Compound & System & Theory & Remark & Harm. freq. [cm⁻¹] & Harmonic frequency ω of the deuterated analog (D for H) [cm⁻¹] \\
\hline
amorphous SiO2 with 4.1 OH/nm² & band of the O-H stretch of weakly hydrogen-bonded OH bonded to Si (one mode per cell) at the reacting site after the step O-H* + Si2Cl6 → O-Si(SiCl3)Cl2* + HCl (SiCl3 = trichlorosilyl), A_cell = 1.5 nm² & r2SCAN+rVV10 & such values missed their lab check in r2SCAN+rVV10; one small patch, and a learned potential made the glass; the product may have lower forms & 3712 & 2704 \\